Calculated properties

| Crystal | Functional | Result |
|---|---|---|
| R-3m AgScO2(01-12) on P63cm GdInO3(10-10) | r2SCAN+rVV10 | work per unit area to separate the interface into two free surfaces 1.22 J m-2; minimum distance across the interface d_min 2.10 Å; interfacial dipole 1.02 eV |
| Pt(100)/CaZrO3(010) junction | r2SCAN+rVV10 | minimum distance across the interface d_min 2.05 Å; interfacial dipole 1.29 eV |